## Ni<sub>3</sub>Cd<sub>2</sub>Sn in P6/mmm, No. 191
DFT-r2SCAN results
bulk modulus: 116 GPa

## Ge3Se5F2 in C2221, (010) surface
HSE06, as a correction to r²SCAN+rVV10 results
ionization energy of the lowest-energy surface (HSE06): 7.82 eV
depth of the HSE06 conduction band minimum below the vacuum level: 5.22 eV

## ScSeS in Pnma, No. 62
r²SCAN+rVV10 results
magnetic moment: 0.00 μB/atom

## LiTaAl<sub>2</sub> in P4/mmm, No. 123
DFT-r2SCAN results
formation enthalpy: -0.15 eV/atom

## MoRe16OsAs42 in Cm
rev-vdW-DF2 results
formation enthalpy: -0.06 eV/atom

## Sn<sub>2</sub>GeS<sub>3</sub> in Pnma, No. 62
r²SCAN+rVV10 results
formation enthalpy: -0.43 eV/atom

## ZnO
DFT-r2SCAN results
theoretical density: 5.70 g/cm^3
energy relative to competing phases: -968 meV atom⁻¹
cohesion energy: 3.77 eV/atom
lab value: density = 5.61 g/cm³ (theoretical density), cohesive energy = 728.18 kJ/mol (enthalpy of atomisation at 298.15 K)

## La<sub>3</sub>BiS<sub>2</sub> in P-3m1, No. 164, (01-12) slab
DFT-r2SCAN results
E<sub>ad</sub> (intact H<sub>2</sub>, r2SCAN): -0.10 eV

## LiBaSrMg<sub>2</sub>AlN<sub>4</sub> in P2<sub>1</sub>/m, No. 11
DFT-r2SCAN results
theoretical E<sub>gap</sub>: 1.93 eV

## ZnGa<sub>2</sub>GeN<sub>4</sub> in P-42m, No. 111
DFT-r2SCAN results
formation enthalpy: -0.44 eV/atom

## Al<sub>4</sub>Mo<sub>5</sub>ReN<sub>12</sub> in P-62m, No. 189
DFT-r2SCAN results
theoretical density: 7.36 g/cm^3
cohesion energy: 5.77 eV/atom
electronic density of states at the Fermi level N(E<sub>F</sub>): 0.103 per eV per atom

## TaNb<sub>2</sub>O<sub>6</sub> in P-42<sub>1</sub>m, No. 113, (100) slab
DFT-r2SCAN results
vacuum work function: 4.19 eV